ordered ScPt₅Si₀.₅Ge₀.₅ (space group I4/mmm, tetragonal) / OFR2 / computed band gap: 0.00 eV
Y2GaSnGe (space group Cm) / HSE / computed band gap: 0.00 eV
CrRu₂Zn(1 1 0) (space group P4/mmm, tetragonal), film 8.1 angstroms in thickness / HSE / computed band gap: 0.00 eV
NiAsS(1 0 0) (space group Pca2₁, orthorhombic), film 11.2 angstroms in thickness / HSE12s / computed band gap: 0.00 eV
IrRh₂Pt(1 1 0) (space group P4/mmm, tetragonal), film 9.6 angstroms in thickness / HSEsol+SOC / computed band gap: 0.00 eV
Co6BSn2 (space group Fm-3m), (111) surface, 17.2 Å film / HSE / computed band gap: 0.00 eV
Mn₃Fe(0001) (space group P6₃/mmc, hexagonal), film 11.7 angstroms in thickness / r²SCAN / computed band gap: 0.00 eV
ZrIr₂Si (space group Cmcm, orthorhombic) / r2SCAN+SOC / computed band gap: 0.00 eV
Sc₂HfIn₃(1 1 0) (space group P4/mmm, tetragonal), film 6.7 angstroms in thickness / HSE / computed band gap: 0.00 eV
KCl3 (space group P-1) / rSCAN / computed band gap: 2.66 eV
IrAlO4 (space group Cmmm) / LDA+U / computed band gap: 0.00 eV
ZnInAsTe(112̄0) (space group R3m, rhombohedral), film 6.4 angstroms in thickness / HSEsol+SOC / computed band gap: 1.32 eV